Formula, Space group, Method, Result
K2LiTlF6, I4/m, r²SCAN, cell volume per atom 14.5 A^3/atom
Br3 Li1 Sr1, "Cmcm, #63", "r2SCAN, of the electrons alone, at long wavelengths", birefringence magnitude 0.017; index of refraction 1.836
C3 Rh1 Ti4, "R-3m, #166", linear response in PBEsol, λ 0.18
Mg1 Pt1 Sn1, "F-43m, #216", r2SCAN+rVV10, calculated VBM–CBM gap 0.00 eV